## pristine Mo(110), surface Mo atom (bonded to 10 Mo, and to Hf of the adsorbate; 0.1 Å above the adsorbate-free surface's top heavy atom) beside intact adsorbed HfCp2Me2, coverage 0.89 per nm²
r²SCAN+rVV10 results
remark: partly dissociated, with a bond stretched by over 18%; at best metastable, as a reacted form is lower
d_min(Mo–Mo): 2.68 Å
length of the longest molybdenum–molybdenum bond: 3.15 Å
bond length between surface Mo and adsorbate Hf: 3.43 Å